First-principles data

[HSE06] sapphire (alumina), La_Al–H_i center, charge 0, spin 1/2, about C1 symmetry, nucleus: O with 3 Al at 1.86 to 1.92 Å, 1 H at 2.01 Å and 1 La at 2.49 Å, 2.01 Å from the atom with the most spin (remark: this charge is never the stable one): isotropic ¹⁷O hyperfine constant A_iso = -51.4 MHz, ¹⁷O dipolar hyperfine coupling T (A∥ = a_iso + 2T) = -13.4 MHz, e²qQ/h for ¹⁷O = 2.96 MHz, quadrupolar asymmetry parameter η_Q = 0.79, spin-up minus spin-down electron count in the atom's Voronoi cell = 0.073 electrons, integrated s spin density inside the atomic PAW sphere = 0.006 electrons
[HSE06] SiO2 on Si(001), model 3, Si dangling bond (backed by three Si, a centre of the Pb family) near the interface, 0.9 Å into the Si from interface 1, total charge +1, reaction: Si-F → bare Si + F in a nearby bond (remark: one path at one site in one model; more than one step, with one saddle converged; not checked against measurements): reverse reaction barrier = 1.64 eV
[r2SCAN + transition-state theory] fluorine-on-oxygen substitutional defect in amorphous indium-gallium-zinc oxide (In:Ga:Zn molar ratio of 1:1:4), averaged over sites (remark: a learned potential made the glass; not checked against measurements; a lower hop is often missed; one hop doesn't show how mobile it is): log10 ν for the lowest-barrier F move to another site, ν in s⁻¹, q = +1, at 100 °C = -5.6, log10 ν for the lowest-barrier F move to another site, ν in s⁻¹, q = +1, at 250 °C = -0.2, log10 ν for the lowest-barrier F move to another site, ν in s⁻¹, q = +1, at 400 °C = 2.9
[ωB97M-V/SMD//B3LYP-D4] aqueous scission of the silicon–nitrogen bond in SiF3-NHCH3 (a molecular model for SiCN) by HF in the presence of H3O⁺, 3 more waters included explicitly, 1 mol dm⁻³ etchant with its components already associated, proceeds associatively (remark: this method missed its lab check; ωB97M-V's Si-N barriers are far below those from measured etch rates): activation free energy at 25 °C (largest rise from the reactants or any earlier minimum) = 72.6 kJ/mol, log₁₀(k_TST/s⁻¹) per bond (25 °C, [preassociated etchant] = 1 M) = 0.1
[rev-vdW-DF2] elementary step CH3CH(CH3)NCCH3* + * → CH3C(CH3)NCCH3* + H* on NiAl(100) with Al termination (remark: not checked against measurements): ΔE_rxn (species adsorbed separately) = 0.33 eV
[PBEsol on HSE06 geometries] MgO [Fm-3m], Ag on Mg's site, charge 0, spin 1/2, about D4h symmetry, nucleus: Mg with 6 O at 2.08 to 2.10 Å, 4.22 Å from the atom with the most spin, mean of 2 alike (remark: the isotropic part lacks core polarization): ²⁵Mg isotropic hyperfine coupling constant = -3.04 MHz, anisotropic ²⁵Mg hyperfine coupling constant b (A∥ = a + 2b) = -0.49 MHz
[r2SCAN+rVV10] Y/P-codoped HfO2 in the antipolar Pbca phase, 9.38 cation% Y and 9.38 cation% P, cell and ions relaxed to zero stress, single Hf26Y3P3O64 SQS cell (remark: not checked against measurements): computed band gap E_g (counting any defect levels) = 4.3 eV
[r²SCAN] Si dangling bond (backed by two Si and one Ge) with added H near the interface of nitrided SiO2 on Si0.75Ge0.25(110) strained to Si, depth in Si0.75Ge0.25 = 0.7 Å, relative to interface 1 (remark: one site in one model; a lower structure may be missing; the same calculation in HSE06 missed its lab check): E_bind of H (isolated-atom reference, positive = stable against loss of the atom), same charge 0 with and without the atom = 3.44 eV, binding energy relative to an isolated H atom (positive if bound) with the Fermi level at the valence band maximum of Si0.75Ge0.25 = 3.44 eV, E_b vs. free H atom (E_F = E_v + E_g/2 in Si0.75Ge0.25, > 0 if bound) = 3.44 eV, hydrogen binding energy referenced to the isolated atom in the n-type limit (Fermi energy at the CBM of Si0.75Ge0.25, positive if favorable) = 3.33 eV
[rev-vdW-DF2//r2SCAN+rVV10] O/c-TaN(100) (cubic phase) with 5.2 O atoms nm⁻² adsorbed on the originally clean surface, 0.77 nm² supercell (remark: a rebuilt layer, which a real surface needn't reach; the starting surface has a lower form): vacuum level relative to the Fermi level = 4.71 eV, shift in work function (ΔΦ) caused by the surface modification = 1.19 eV
[a collision-limit estimate on ωB97M-V//PBE0-D3(BJ)] the gas-phase reaction Zr(NH2)(OMe)3 → Zr(NH2)(OMe)2 + OMe (remark: not checked against measurements): common logarithm of an upper bound on the high-pressure-limit rate constant in s⁻¹ at 200 °C = -32.7, common logarithm of an upper bound on the high-pressure-limit rate constant in s⁻¹ at 300 °C = -23.7, common logarithm of an upper bound on the high-pressure-limit rate constant in s⁻¹ at 400 °C = -17.4
[RPBE] Sn segregated at the Σ7 (321)[-111] symmetric tilt grain boundary in fcc Ir, 0.83 nm² per solute atom (remark: only its sign in r2SCAN was checked against measurements): Rice-Wang change in work of separation per solute atom, solute at its most stable site on either fracture surface (negative if embrittling) = -2.28 eV
[HISS] HfSiO4 [I41/amd], Si on Hf's site, net spin 1 μB at charge +1 and 0 μB at charge 0 (remark: the same atoms are lower as another defect; such values missed their lab check): emission FWHM at 0 K for electron capture in charge state +1 = 0.64 eV
[r²SCAN] aluminum nitride [P63mc], wurtzite-type, compressed along [2-1-10] with transverse and shear stresses relaxed to zero (remark: past the first instability in r2SCAN): transverse strain ε_⊥ orthogonal to [0001] and the load under an applied compressive strain of 14% = 3.5 %
[r2SCAN+rVV10] Ru(0001) surface with a (2×2) overlayer of O in hcp hollows at 0.25 ML coverage, band of the symmetric C-H stretch of CH3 bonded to C (one mode per cell) at the reacting site after the step ZnEt2 → ZnEt* + Et*, 1.0 nm² surface cell (remark: the product may have lower forms): average length of the bonds undergoing the stretching vibration = 1.096 Å, k_∥ (Cartesian, interatomic, along the bond) = 29.0 eV/Å²
[ωB97X-D3(BJ)] post-reaction complex for the gas-phase silyl transfer MoOF4 + SiH2Cl2 → MoO(SiHCl2)F3 + HF, calculated as a singlet: entropy change from the isolated reactants at 298 K and 1 bar = -139.9 J/(mol K), Σq_Hirshfeld (atoms of reactant 1) = -0.17 e
[ωB97M-V//ωB97X-D3(BJ)] gas-phase dissociative ionization e⁻ + Ti(OMe)4(AsH3) → Ti(OMe)4 + AsH3⁺ + 2 e⁻ (remark: not checked against measurements): thermochemical threshold at 0 K = 9.83 eV